DFT results

The substitutional Mn-Mn pair on Al sites in aluminum (Fm-3m, cubic) (108-site supercell, 3.96 Å apart, on lattice sites 3.99 Å apart, sharing 4 host neighbours, parallel moments) was studied in r2SCAN meta-GGA (remark: this method missed its lab check on indium's pairs in Cu and Ag; may not be converged with the k-mesh), where its binding energy (positive for attraction) equals 0.022 eV. one Sb atom on a free-standing 1H-WS2 sheet missing one complete WS_6 trigonal prism was studied in r²SCAN+rVV10 (remark: this method missed its lab check; the empty opening is metastable), where its binding energy at the most stable site, relative to the free atom (positive = bound) equals 7.12 eV, its energy at the most stable site relative to bulk Sb equals -4.33 eV and its energy relative to an adatom on the pristine sheet at its deepest site equals -6.88 eV. Within HSE06+rVV10 on r²SCAN+rVV10 geometries, one Cu atom on a free-standing 1H-WSe2 sheet missing one complete WSe_6 trigonal prism (remark: the same calculation in r2SCAN+rVV10 missed its lab check; the empty opening is metastable) is found to have a binding energy at the most stable site, relative to the free atom (positive = bound) of 4.15 eV and an energy relative to an adatom on the pristine sheet at its deepest site of -3.23 eV. Within r²SCAN+rVV10 on rev-vdW-DF2 geometries, isolated W atom on a suspended pristine 1H-NbS2 monolayer (remark: this method missed its lab check; noisy, as this method makes the sheet falsely magnetic) is found to have a binding energy at the most stable site, relative to the free atom (positive = bound) of 6.37 eV and a transition-state energy for penetration relative to the free atom of -3.75 eV. one Co atom on substrate-free graphene with a hexagonal six-atom vacancy whose 6 undercoordinated edge atoms are exchanged for O was studied in RPBE on r²SCAN+rVV10 geometries (remark: the same calculation in r2SCAN+rVV10 missed its lab check), where its binding energy at the most stable site, relative to the free atom (positive = bound) equals 0.50 eV, its transition-state energy for penetration relative to the free atom equals 0.58 eV, its energy relative to an adatom on the pristine sheet at its deepest site equals -0.36 eV and its relative energy of the pass-through transition state (zero: adatom on pristine sheet) equals 0.72 eV. Within r2SCAN meta-GGA, interstitial N paired with F substituting for Cu in copper (Fm-3m, cubic) (108-site supercell, 3.21 Å apart, sharing no host neighbours, N beside 6 Cu) (remark: not checked against measurements) is found to have a binding energy (positive for attraction) of 0.305 eV. Within rev-vdW-DF2 on r²SCAN+rVV10 geometries, one Pt atom on substrate-free graphene with a hexagonal six-atom vacancy whose 6 undercoordinated edge atoms are exchanged for N (remark: the same calculation in r2SCAN+rVV10 missed its lab check) is found to have a binding energy at the most stable site, relative to the free atom (positive = bound) of 4.13 eV and an energy relative to an adatom on the pristine sheet at its deepest site of -2.28 eV. one silver atom on an unsupported, defect-free monolayer of 1T-PtS2 was studied in HSE06+rVV10 on r²SCAN+rVV10 geometries (remark: the same calculation in r2SCAN+rVV10 missed its lab check), where its binding energy at the most stable site, relative to the free atom (positive = bound) equals 1.20 eV. one Sr atom on free-standing monolayer 1H-MoS2 with two S vacancies, one in each face and as close as they can be was studied in RPBE on r²SCAN+rVV10 geometries (remark: the same calculation in r2SCAN+rVV10 missed its lab check), where its binding energy at the most stable site, relative to the free atom (positive = bound) equals 2.89 eV, its transition-state energy for penetration relative to the free atom equals 4.47 eV, its energy relative to an adatom on the pristine sheet at its deepest site equals -2.35 eV and its relative energy of the pass-through transition state (zero: adatom on pristine sheet) equals 5.02 eV. one magnesium atom on an unsupported, defect-free monolayer of 1T-ZrS2 was studied in HSE06+rVV10 on r²SCAN+rVV10 geometries (remark: the same calculation in r2SCAN+rVV10 missed its lab check; may not be converged), where its binding energy at the most stable site, relative to the free atom (positive = bound) equals 1.65 eV and its transition-state energy for penetration relative to the free atom equals 1.93 eV. one Cs atom on free-standing graphene with a six-atom hole (one ring) whose 6 rim atoms are replaced by N was studied in RPBE on r²SCAN+rVV10 geometries (remark: the same calculation in r2SCAN+rVV10 missed its lab check), where its binding energy at the most stable site, relative to the free atom (positive = bound) equals 3.60 eV, its transition-state energy for penetration relative to the free atom equals -2.83 eV, its energy relative to an adatom on the pristine sheet at its deepest site equals -2.50 eV and its relative energy of the pass-through transition state (zero: adatom on pristine sheet) equals -1.74 eV. one platinum atom on an unsupported, defect-free monolayer of 1T-HfS2 was studied in r²SCAN+rVV10 (remark: this method missed its lab check), where its binding energy at the most stable site, relative to the free atom (positive = bound) equals 4.63 eV and its energy at the most stable site relative to bulk Pt equals 1.48 eV.